Simulation summary

According to HSE06, Sc6Se3Te2O (C2/m) has a density of states within about 0.4 eV of the Fermi level of 0.374 states/eV per atom, a highest zone-centre vibration of the computed cell of 334.2 cm⁻¹ and an energy of mixing from Sc2SeTe and Sc2SeO in the R-3m structure of 78.25 meV/atom. According to r2SCAN, ordered Hf1.5Zr0.5Sb (C2/m, monoclinic) has a density of states within about 0.4 eV of the Fermi level of 0.584 states/eV per atom and an energy of mixing from Zr2Sb and Hf2Sb in the I4/mmm structure of 15.10 meV/atom. At the PBEsol level, Ba3FeBi2O9 (P-3m1, trigonal) shows a density of states within about 0.4 eV of the Fermi level of 0.192 states/eV per atom, a spin polarisation near the Fermi level of -41.73 %, a shear modulus (Hill average) of 62.40 GPa, a Young's modulus (Hill average) of 160.8 GPa, an elastic constant C11 of 208.1 GPa and an elastic constant C12 of 90.34 GPa. At the BLYP level, VRuCoPt (Pmmm, orthorhombic) shows a density of states within about 0.4 eV of the Fermi level of 0.883 states/eV per atom. At the optB86b-vdW level, CdMgSn (P4/nmm, tetragonal) (cell parameters taken from CdMnSn) shows a density of states within about 0.4 eV of the Fermi level of 0.368 states/eV per atom. At the PBEsol level, ordered HfSi0.25Ge0.75 (Pm, monoclinic) shows a density of states within about 0.4 eV of the Fermi level of 0.271 states/eV per atom, a shear modulus (Hill average) of 82.80 GPa, a Young's modulus (Hill average) of 208.8 GPa, a highest zone-centre vibration of the computed cell of 354.2 cm⁻¹, an energy of mixing from HfSi and HfGe in the Pnma structure of 4.904 meV/atom and a Poisson's ratio (Hill average) of 0.261. At the HSE06 level, BaSr2InO (P4/mmm, tetragonal) shows a density of states within about 0.4 eV of the Fermi level of 0.573 states/eV per atom. According to r2SCAN, HfSc3Ta4Ga4 (I4mm, tetragonal) has a density of states within about 0.4 eV of the Fermi level of 0.641 states/eV per atom. According to SCAN+rVV10, TaNbRu3 (Cmcm, orthorhombic) has a density of states within about 0.4 eV of the Fermi level of 0.601 states/eV per atom and an energy of mixing from Ta2Ru3 and Nb2Ru3 in the I4/mmm structure of -0.411 meV/atom. At the r2SCAN level, TiCoNiAl3 (I4/mmm, tetragonal) (remark: doubtful: the cells may be in different spin or electronic states, so their differences needn't come from the stated change) shows a density of states within about 0.4 eV of the Fermi level of 0.438 states/eV per atom and an energy of mixing from TiNi2Al3 and TiCo2Al3 in the P4/mmm structure of -7.097 meV/atom. According to LDA, ordered TiTaSe0.75S0.25 (I4mm, tetragonal) has a density of states within about 0.4 eV of the Fermi level of 0.607 states/eV per atom. According to r2SCAN, Al3Zn5P4 (Cm, monoclinic) has a density of states within about 0.4 eV of the Fermi level of 0.327 states/eV per atom and a highest zone-centre vibration of the computed cell of 432.6 cm⁻¹. According to LDA, Hf3SnSe8 (P2, monoclinic) has a density of states within about 0.4 eV of the Fermi level of 0.264 states/eV per atom. According to AM05, MoPtO4 (I41md, tetragonal) has a density of states within about 0.4 eV of the Fermi level of 0.588 states/eV per atom. At the LAK level, ordered CdPbP0.5Sb1.5 (C2, monoclinic) shows a density of states within about 0.4 eV of the Fermi level of 0.116 states/eV per atom. According to r2SCAN-L, Ca2ScSe3 (C2/m, monoclinic) has a density of states within about 0.4 eV of the Fermi level of 0.459 states/eV per atom. According to BEEF-vdW, CaGa2 (P63/mmc, hexagonal) has a density of states within about 0.4 eV of the Fermi level of 0.177 states/eV per atom. At the HSE06 level, Ca10CuAg (I4/mmm, tetragonal) (biaxially strained by +2.4% in the (110) plane, cell otherwise fixed) shows a density of states within about 0.4 eV of the Fermi level of 0.833 states/eV per atom, an energy relative to the unstrained cell of 6.667 meV/atom and a mean in-plane stress, positive in tension of 1.090 GPa. At the HSE06 level, La2YInN (P4/mmm, tetragonal) shows a density of states within about 0.4 eV of the Fermi level of 0.343 states/eV per atom. According to HSE06, Fe2CoB2 (P2/m, monoclinic) has a density of states within about 0.4 eV of the Fermi level of 0.277 states/eV per atom and a spin polarisation near the Fermi level of -48.30 %. At the TM level, Ta4C3O (Pm-3m, cubic) shows a density of states within about 0.4 eV of the Fermi level of 0.386 states/eV per atom. According to PBEsol, ordered Hf0.25Zr0.75Ag2 (Immm, orthorhombic) (cell parameters taken from HfZr3Pd8) has a density of states within about 0.4 eV of the Fermi level of 0.463 states/eV per atom. According to HSE12, BaCuO2 (Cmmm, orthorhombic) has a density of states within about 0.4 eV of the Fermi level of 0.137 states/eV per atom. At the r2SCAN level, Zr4Cu3PdAl4 (P2/m, monoclinic) shows a density of states within about 0.4 eV of the Fermi level of 0.577 states/eV per atom, a spin polarisation near the Fermi level of 4.28 %, a highest zone-centre vibration of the computed cell of 427.7 cm⁻¹ and a largest spin moment on one atom of 0.724 μB.